Calculated properties

formula; space group; functional; offset of the lowest direct gap above the band gap calculated with DD-RSH-CAM [eV]
AlY3O6; Cmc21, no. 36; DD-RSH-CAM with spin-orbit coupling; 0.13
Sr6ScAlB6O18; R-3, no. 148; DD-RSH-CAM with spin-orbit coupling; 0.04